Calculated properties

Compound	Space group	System	Functional	Remark	Result
CaGeO3	P-1	oxygen self-interstitial (O_i)	r²SCAN with HSE06 band edges	-	(+1/0) thermodynamic transition level above the valence band edge 1.28 eV; (+1/0) thermodynamic transition level below the conduction band edge 3.95 eV; (0/−2) thermodynamic transition level above the valence band edge 2.77 eV; (0/−2) thermodynamic transition level below the conduction band edge 2.46 eV
chalcopyrite CdSiSb2	-	substitutional nickel impurity at the cadmium site (NiCd)	r²SCAN+rVV10 with HSE06 band edges	-	ZPL (e⁻ capture at q = 0) 0.64 eV; Franck–Condon shift for electron capture at charge 0 0.08 eV; peak photon energy emitted if electron capture by the 0 charge state is radiative 0.57 eV; emission linewidth at 300 K for electron capture by the 0 charge state 0.15 eV
double perovskite La2NiRuO6	-	Va_La migration, ion charge: 3, path: the easiest that leads in all three directions	r²SCAN+U on a learned potential's paths	-	E_m (3D) 2.48 eV
GaAlSb2	P-4m2	substitutional oxygen impurity at the antimony site (OSb)	HSE	-	(+1/−1) thermodynamic transition level above the valence band edge 0.73 eV; (+1/−1) thermodynamic transition level below the conduction band edge 0.36 eV
orthorhombic Ca2Si	-	silicon self-interstitial (Si_i)	r²SCAN with HSE06 band edges	-	(+2/+1) thermodynamic transition level above the valence band edge 0.03 eV; (+2/+1) thermodynamic transition level below the conduction band edge 0.68 eV; (+1/0) thermodynamic transition level above the valence band edge 0.41 eV; (+1/0) thermodynamic transition level below the conduction band edge 0.30 eV
chalcopyrite-type ZnSnP2	-	substitutional aluminum impurity at the zinc site (AlZn), in the growth that favours it most	r²SCAN with HSE06 band edges	-	formation energy (charge +1, Fermi level at VBM) -0.63 eV; formation energy (charge 0, Fermi level at VBM) 1.03 eV
TmAgSe2	P212121	substitutional fluorine impurity at the selenium site (FSe), site 4a at 0.23 0.58 0.73	r²SCAN with HSE06 band edges	4f levels left out	(+1/−1) thermodynamic transition level above the valence band edge 1.56 eV; (+1/−1) thermodynamic transition level below the conduction band edge 0.49 eV
C11H18CdO10	P-1	(100) face, outermost layer O, subsurface H (out of CH2O), O, CH (out of CH2O), HO (out of CH2O), CHO (out of CH2O) and H, from the bulk band edges	r²SCAN+rVV10	-	conduction band minimum below the vacuum level 1.9 eV
stannite Cu2ZnSiS4	-	substitutional phosphorus impurity at the silicon site (PSi), in the growth that favours it most	r²SCAN with HSE06 band edges	-	formation energy (charge +1, Fermi level at VBM) 0.20 eV; formation energy (charge 0, Fermi level at VBM) 1.74 eV; formation energy (charge -1, Fermi level at VBM) 3.54 eV; formation energy (charge -2, Fermi level at VBM) 6.19 eV; formation energy (charge -3, Fermi level at VBM) 9.23 eV
HfSiO4	I41/amd	aluminum-vacancy pair (AlSi–VO)	r²SCAN	-	(+2/+1) thermodynamic transition level above the valence band edge -0.31 eV; (+1/0) thermodynamic transition level above the valence band edge 3.00 eV; (0/−1) thermodynamic transition level above the valence band edge 3.36 eV; (−1/−2) thermodynamic transition level above the valence band edge 5.97 eV; (−2/−3) thermodynamic transition level above the valence band edge 6.07 eV
α-hexacelsian (BaAl2Si2O8)	-	(10-10) face, outermost layer half a plane of BaO2, subsurface AlSiO, from the bulk band edges	HSE	-	conduction band minimum below the vacuum level 2.1 eV
IrGe4	P3121	(10-11) surface, ending in Ge over 2 Ge	r²SCAN	-	vacuum work function 4.6 eV
BaCa2Si3O9	P-1	(100) surface, ending in O over O and O	r²SCAN	-	occupied surface-state energy referenced to the valence band top 0.10 eV; energy separation of unfilled surface states below the conduction-band bottom 0.33 eV; average surface stress (f_xx + f_yy)/2 (positive in tension) 1.5 N/m
pyrochlore Tm2Ti2O7	-	titanium self-interstitial (Ti_i)	HSE	4f levels left out	(+4/+3) thermodynamic transition level above the valence band edge 3.04 eV; (+4/+3) thermodynamic transition level below the conduction band edge 1.37 eV; (+3/+2) thermodynamic transition level above the valence band edge 3.46 eV; (+3/+2) thermodynamic transition level below the conduction band edge 0.95 eV; (−3/−4) thermodynamic transition level above the valence band edge 4.06 eV; (−3/−4) thermodynamic transition level below the conduction band edge 0.35 eV
Cd3BeTe4	I-42m	(102) face, outermost layer Te, subsurface Cd3BeTe2	r²SCAN+rVV10	-	average surface stress (f_xx + f_yy)/2 (positive in tension) 0.3 N/m
Cu2UO2(PO4)2	C2/m	(001) face, outermost layer half a plane of Cu, subsurface O	r²SCAN	-	surface energy σ 0.6 J m-2
tetragonal PdS	-	Nd on Pd's site, site 4j at 0.47 0.26 0	DD-RSH-CAM	4f levels left out	(+1/0) thermodynamic transition level above the valence band edge 0.75 eV; (+1/0) thermodynamic transition level below the conduction band edge 0.02 eV
double perovskite Ba2CoWO6	-	(100) face, outermost layer half a plane of Ba, subsurface O	r²SCAN+U	-	surface energy σ 1.2 J m-2
LiBa2ReN4	P21/m	substitutional molybdenum impurity at the rhenium site (MoRe)	r²SCAN with HSE06 band edges	-	emission linewidth at 300 K for electron capture by the 0 charge state 0.45 eV
cubic Cu3N	-	substitutional silver impurity at the copper site (AgCu), in equilibrium with the phases into which the crystal would decompose	r²SCAN with HSE06 band edges	-	formation energy (charge 0, Fermi level at VBM) 0.79 eV
Ti3AlC	Cmcm	(021) face, outermost layer half a plane of Ti, subsurface Ti	r²SCAN	-	vacuum work function 3.6 eV
Ca2Ge7O16	P-4b2	interstitial Ge	DD-RSH-CAM	further charges may be stable	(+4/+2) thermodynamic transition level above the valence band edge 3.90 eV; (+4/+2) thermodynamic transition level below the conduction band edge 3.44 eV; (+2/0) thermodynamic transition level above the valence band edge 4.80 eV; (+2/0) thermodynamic transition level below the conduction band edge 2.53 eV
CaCu2F12	P-4m2	-	r²SCAN+rVV10	-	E_exf 10.6 meV/Å^2; exfoliation energy 23 meV atom⁻¹; interlayer binding energy without relaxation of the isolated layer 13.2 meV/Å^2; monolayer E_vac − E_VBM 10.98 eV; monolayer electron affinity 10.07 eV
low quartz (SiO2)	-	carbon-carbon pair (CO–CO)	PBE0	C_O–C_O(-2) has rearranged away from the named sites	E_b (> 0 is attractive) for (C_O-C_O)⁻² from C_O⁻¹ + C_O⁻¹ 1.75 eV